First-principles data

PBEsol run on CCdHf2 in R3m, using the Hf2CSn cell parameters finished: electrical resistivity at 300 K = 38.5 uOhm cm
PBEsol run on AsMo2P in Imm2 finished: electrical resistivity at 300 K = 31.8 uOhm cm
PBEsol run on BaSrZn2Sn2 in P-3m1 (remark: doubtful) finished: electrical resistivity at 300 K = 103.9 uOhm cm
PBEsol run on CoRhW2 in I4/mmm finished: electrical resistivity at 300 K = 7.6 uOhm cm
PBEsol run on OSc2Zr in P63/mmc finished: electrical resistivity at 300 K = 72.2 uOhm cm
r2SCAN run on Al6CuGaLa2 in P4mm finished: electrical resistivity at 300 K = 36.2 uOhm cm
r2SCAN run on CuIr2Ti in I4/mmm finished: electrical resistivity at 300 K = 23.8 uOhm cm
PBEsol run on Al3CoLa3Si2 in P-62m finished: electrical resistivity at 300 K = 56.4 uOhm cm
PBEsol run on CHf2N3Nb2 in P4/mmm finished: electrical resistivity at 300 K = 27.5 uOhm cm
PBEsol run on CaCdYZn in P4mm finished: electrical resistivity at 300 K = 32.9 uOhm cm
r2SCAN run on Ir2VW in Cmmm finished: electrical resistivity at 300 K = 15.5 uOhm cm
r2SCAN run on Mo4Pt3Cu in Cmm2, on the lattice of Mo4Pt3Ag finished: electrical resistivity at 300 K = 38.5 uOhm cm
PBEsol run on Mg3GaO in Pm-3m finished: electrical resistivity at 300 K = 12.4 uOhm cm
r2SCAN run on CuGaZr4 in I422 finished: electrical resistivity at 300 K = 98.8 uOhm cm
PBEsol run on BaLaPd2Sb2 in P-3m1 finished: electrical resistivity at 300 K = 29.4 uOhm cm
r2SCAN run on AgCaLaPd in F-43m finished: electrical resistivity at 300 K = 26.7 uOhm cm
PBEsol run on GaN2SnZr4 in P-6m2 finished: electrical resistivity at 300 K = 28.6 uOhm cm
r2SCAN run on La2PdSi in Amm2 (remark: doubtful) finished: electrical resistivity at 300 K = 167.9 uOhm cm
PBEsol run on CuInNi2 in I-4m2 finished: electrical resistivity at 300 K = 6.9 uOhm cm
PBEsol run on LaPPt in P-6m2 finished: electrical resistivity at 300 K = 56.4 uOhm cm
PBEsol run on Nb2NiPt in P4/mmm finished: electrical resistivity at 300 K = 10.9 uOhm cm
r2SCAN run on BaZnGe in P63/mmc (remark: doubtful) finished: electrical resistivity at 300 K = 69.6 uOhm cm
r2SCAN run on BCuMgRh2 in P4/mmm, using the MgRh2PtB cell parameters finished: electrical resistivity at 300 K = 48.2 uOhm cm
PBEsol run on ScCo2BSi in I4mm finished: electrical resistivity at 300 K = 9.9 uOhm cm
PBEsol run on PtZnGa in P-62m finished: electrical resistivity at 300 K = 18.0 uOhm cm
PBEsol run on C2Mo3Sn2Ti in P3m1, using the Nb3TiC2Sn2 cell parameters finished: electrical resistivity at 300 K = 37.5 uOhm cm
PBEsol run on S2Sc4SeSi in P2/m finished: electrical resistivity at 300 K = 22.4 uOhm cm
r2SCAN run on Sr2GaO4 in I4/mmm (remark: doubtful) finished: electrical resistivity at 300 K = 207.0 uOhm cm
PBEsol run on Ta2W4Nb in R-3m finished: electrical resistivity at 300 K = 5.5 uOhm cm
r2SCAN run on CN2NbV2 in Amm2, using the NbMo2CN2 cell parameters finished: electrical resistivity at 300 K = 76.4 uOhm cm
r2SCAN run on As2LaZn2 in P-3m1 finished: electrical resistivity at 300 K = 59.4 uOhm cm
PBEsol run on TaPt in P4/nmm finished: electrical resistivity at 300 K = 15.4 uOhm cm